Computed values

Compound	Space group	Case	Theory	Defect formation energy [eV]
monoclinic Al$_2$Ga$_6$N$_5$P$_3$	Cm, #8	neutral Ga self-interstitial (Ga$_\text{i}$), relative to the pure elements, supercell of 32 atoms	PET-OMat-S (machine-learned potential)	3.7